Task: estimate the r2SCAN result for a neutral V vacancy in VMo5Ge2 (P-4m2) (32-atom cell, from the pure elements) (remark: doubtful).
Answer: formation energy E$_f$ 2.65 eV